First-principles data

formula, theory, result
"gold (100) surface covered in turn by MgO, NiO and NiO layers at a compressive strain of 1.5%", our DFT code (r2SCAN), φ 4.18 eV; ordering energy E_ord 118 meV; thickness-integrated film stress -0.860 N/m; work of separation 0.653 J/m²
NiO overlayer on MnO-covered Ag(100), VASP (PBE+U), φ 4.20 eV; ordering energy E_ord 29.2 meV; work of separation 0.453 J/m²
MnO/MgO/Ag(100) under 2% compressive strain, VASP (PBE+U), φ 2.85 eV; ordering energy E_ord 36.2 meV; work of separation 0.357 J/m²
MgO/NiO/MgO/Pd(100) under 2% tensile strain, our DFT code (r2SCAN), φ 3.13 eV; ordering energy E_ord 83.5 meV; thickness-integrated film stress -8.90 N/m; work of separation 1.04 J/m²
Ag(100)|NiO|NiO at −0.7% strain, VASP (PBE+U), φ 3.51 eV; ordering energy E_ord 45.2 meV; work of separation 0.422 J/m²
−2%-strained Pt/Co3/Rh1/Ag1 multilayer, Quantum ESPRESSO (ultrasoft), φ 4.74 eV; cap work of separation 5.42 J/m²
Pt/Co2/Pd1 stack under −2.5% strain, spin-polarised PBEsol, φ 5.00 eV; cap work of separation 4.68 J/m²
Ag(100)/MgO/NiO stack strained by +2%, our DFT code (PBE), φ 4.41 eV; ordering energy E_ord 136 meV; thickness-integrated film stress 5.64 N/m; work of separation 0.418 J/m²
MgO/MnO/CaO/Mo(100) at −2% strain, our DFT code (r2SCAN), φ 2.40 eV; ordering energy E_ord 66.8 meV; thickness-integrated film stress -7.59 N/m; work of separation 1.83 J/m²
Ag(100)|NiO|ZnO at −0.5% strain, our DFT code (PBE), φ 3.99 eV; ordering energy E_ord 144 meV; thickness-integrated film stress 0.285 N/m; work of separation 0.844 J/m²
−1.5%-strained Ru/Co3/Ir1/Cu3 multilayer, spin-polarised PBEsol, φ 4.66 eV; cap work of separation 5.16 J/m²